At the HSE06 on r²SCAN geometries level, a Zn atom (bonded to 4 O; 3.43 Å from the defect) at interstitial H (charge -1; as a hydroxyl; nearest metals Zn at 2.6 Å, Zn at 2.7 Å, In at 2.7 Å, In at 2.9 Å and Zn at 3.4 Å) in amorphous-phase InGaZnO4 (remark: such values missed their lab check; a learned potential made the glass; it may ionize in a larger cell; metals trap two of the electrons, and in HSE06 such forms are almost never as stable as charge +1) shows a quadrupole coupling C_Q of ⁶⁷Zn of -23.0 MHz.